DFT results

In the lab, SrLaFeO4 (K2NiF4 type, I4/mmm) shows an ordered moment of 4.96 μB (single crystal, for Fe). With r2SCAN+U+rVV10, we obtain for SrLaFeO$_{4}$ (space group I4mm, No. 107) a maximum atomic magnetic moment μ$_{max}$ of 3.85 μB, a magnetization of 0.00 T and an E(lowest non-FM order) − E(FM) of -234 meV per magnetic atom.

With r2SCAN meta-GGA, we obtain for MgTi$_{2}$SnO$_{6}$ (space group R$\bar{3}$, No. 148) a bulk modulus K of 42 GPa.

Calculations on CsMnTe$_{2}$ (space group I$\bar{4}$m2, No. 119) with DFT (PBE) yield a density ρ of 4.85 g/cm^3, an E$_{compound}$ − E$_{competing}$ phases of 140 meV per atom, an energy of cohesion of 2.83 eV per atom and a Fermi-level density of states of 0.49 per eV per atom.

Calculations on NbS$_{2}$Br$_{2}$ (space group C2/m, No. 12) with DFT (PBE) yield a formation enthalpy of -0.9 eV per atom.

Calculations on Ca$_{2}$Mn$_{5}$Al$_{3}$ (space group I4/mmm, No. 139) with r2SCAN meta-GGA yield a magnetisation with non-collinear order allowed of 0.44 T and a ΔE = E(FM) − E(lowest order, noncollinear included) of 120 meV per magnetic atom.

With DFT (PBE), we obtain for TaNb$_{4}$Si$_{2}$B (space group Fmmm, No. 69) a magnetic moment of 0.0 μB per atom.

With r2SCAN+rVV10, we obtain for Na$_{2}$AgSb (space group Cmcm, No. 63) a density ρ of 4.48 g/cm^3, an E$_{compound}$ − E$_{competing}$ phases of -31 meV per atom and an energy of cohesion of 2.48 eV per atom.

With HSE06 hybrid DFT, we obtain for KNa$_{2}$N (space group Fm$\bar{3}$m, No. 225) a theoretical direct band gap of 1.25 eV.